DFT results

bare (0001)-oriented ruthenium surface, C atom (bonded to H, 2 C and Hf; one of 6 alike) of intact adsorbed HfCp2Me2, θ = 0.99 nm⁻²
functional: r2SCAN on r2SCAN+rVV10 geometries
remark: partly dissociated, with a bond stretched by over 18%
C Bader charge (ground state): -0.19 e
Q_Bader of C (final state, incl. core-hole charge): -1.29 e
Bader electrons gained by the adsorbate upon core-hole creation (overestimates the charge transfer): 0.79
range (max − min) of C 1s shifts over like atoms in the initial-state approximation: 0.35 eV

pristine (001) facet of m-HfO2, C atom (in C4H10AlO; bonded to 3 H and C; one of 2 alike) of reacted AlMe2(OiPr) (split into C4H10AlO (on Hf and O) and CH3 (on Hf)), θ = 0.95 nm⁻²
functional: r2SCAN on r2SCAN+rVV10 geometries
remark: the surface is metastable, as it has a lower form; other products may be lower
C Bader charge (ground state): 0.04 e
Q_Bader of C (final state, incl. core-hole charge): -1.11 e
Bader electrons gained by the adsorbate upon core-hole creation (overestimates the charge transfer): 0.14
range (max − min) of C 1s shifts over like atoms in the initial-state approximation: 0.11 eV

bare (111)-oriented copper surface, C atom (in C5O5W; bonded to O and W, and to Cu of the surface; one of 2 alike) of the adsorbed product of the step W(CO)6 → W(CO)5* + CO*, θ = 1.14 nm⁻²
functional: r2SCAN on r2SCAN+rVV10 geometries
remark: the product may have lower forms
C Bader charge (ground state): 0.78 e
Q_Bader of C (final state, incl. core-hole charge): 0.14 e
Bader electrons gained by the adsorbate upon core-hole creation (overestimates the charge transfer): 0.89

hydroxylated (111)-oriented slab of bixbyite Y2O3 with 3.1 bridged OH groups per nm², C atom (in C5HF6O2; bonded to O and 2 C; one of 2 alike) of reacted hexafluoroacetylacetone (enol) (split into C5HF6O2 (on Y) and H (on O)), θ = 0.52 nm⁻²
functional: r2SCAN on r2SCAN+rVV10 geometries
remark: other products may be lower; less sure, as electrons probably drifted into a level that the hole pulls down
Q_Bader of C (final state, incl. core-hole charge): -0.23 e
Bader electrons gained by the adsorbate upon core-hole creation (overestimates the charge transfer): 0.39

bare (111)-oriented iridium surface, C atom (in C5H5Mg; bonded to H, 2 C and Mg; one of 5 alike) of reacted MgCp2 (split into C5H5Mg (on Ir) and C5H5 (on Ir)), θ = 0.98 nm⁻²
functional: r2SCAN on r2SCAN+rVV10 geometries
remark: other products may be lower
C Bader charge (ground state): -0.23 e

4H-SiC (space group No. 186), O_i–Mg_Si center, 4H polytype, charge 0, on the C site with 4 Si at 1.88 to 1.90 Å and the Si site with 4 C at 1.88 to 1.89 Å, atom: C with 1 O at 1.32 Å, 2 Si at 1.83 to 1.84 Å and 1 Mg at 2.41 Å, 1.3 Å from the defect
functional: r²SCAN
net Bader charge on C in the ground state: -0.64 e

bare W(110), C atom (bonded to 3 H and Al, and to W of the surface) of intact adsorbed AlMe2Cl, coverage 0.88 per nm²
functional: r2SCAN on r2SCAN+rVV10 geometries
remark: at best metastable, as a reacted form is lower
C Bader charge (ground state): -0.80 e
Q_Bader of C (final state, incl. core-hole charge): -1.42 e
Bader electrons gained by the adsorbate upon core-hole creation (overestimates the charge transfer): 0.75

silanol-terminated SiO2 (α-cristobalite, (101) face) with 4.9 single ≡Si–OH sites per nm², C atom (in a molecule with no bond to the surface; bonded to 2 H, C and Ru) of intact adsorbed RuCpEt(CO)2, θ = 0.61 nm⁻²
functional: r2SCAN on r2SCAN+rVV10 geometries
C Bader charge (ground state): -0.13 e
Q_Bader of C (final state, incl. core-hole charge): -1.09 e
Bader electrons gained by the adsorbate upon core-hole creation (overestimates the charge transfer): 0.05